First-principles data

formula & system & theory & remark & E$_{onset}$(with defect) − E$_{onset}$(without defect) for the same atom's O K-edge absorption [eV] & ΔE$_{centroid}$ (O K-edge XAS, relative to the same atom without the defect) [eV] \\
\hline
low-density non-crystalline InGaZnO$_4$ (mass density 5.24 g/cm³) & O atom (of a hydroxyl; neighbours Zn at 1.90 Å (which has 4 O), In at 2.14 Å (5 O); H at 0.972 Å; 0.97 Å from the defect) at interstitial H (charge +1; as a hydroxyl; nearest metals Zn at 2.5 Å, In at 2.7 Å, Zn at 3.0 Å, Zn at 3.1 Å and Ga at 3.4 Å) & LAK with a full core hole on r2SCAN geometries & such values missed their lab check; a learned potential made the glass; includes a lasting rearrangement of the glass & 1.82 & 0.67 \\